formula  space group  theory  me* [mₑ]
Tl2CoFeO6  R3  r²SCAN+U  0.34
MgInS2Br  R-3m  r2SCAN meta-GGA  0.56
AgAuI2Cl2  C2/c  r²SCAN+D4  1.26
InSeCl  R3m  r²SCAN+rVV10  0.51
CaMnAsH  P4/nmm  r2SCAN meta-GGA  1.19
Ag3AsO4  P-43n  r2SCAN meta-GGA  0.29
ZnHfS3  Cmc2_1  r²SCAN+rVV10  0.84
SrSiN2  P2_1/c  r2SCAN meta-GGA  0.46